monoclinic HfO2 [P21/c], La on Hf's site next to Zr on Hf's site, charge 0, spin 1/2, about C1 symmetry, nucleus: Hf with 7 O at 2.02 to 2.29 Å, 3.89 Å from the atom with the most spin
functional: PBEsol on HSE06 geometries
remark: the isotropic part lacks core polarization
isotropic hyperfine coupling constant of ¹⁷⁷Hf: 0.61 MHz
¹⁷⁷Hf dipolar HFC A_dip (A∥ = A_iso + 2A_dip): 3.47 MHz